Measurements on KMnF4 (P21/c) find a Curie-Weiss temperature of -45 K (powder, magnetic susceptibility).
Task: estimate the r2SCAN fit to orders result for KMnF4 in R-3, no. 148 (transition: Curie).
Answer: paramagnetic Curie temperature θp by total-energy mapping of magnetic orders 149 K, width of the magnon spectrum from mapping the energies of magnetic orders onto a spin model 37 meV and magnon stiffness by total-energy mapping analysis 49 meV Å²